Simulation summary

Formula	Case	Method	Enthalpy relative to the Pmma phase [meV/atom]
zinc-blende SnGe	at 6 GPa	DFT (LDA)	-28.61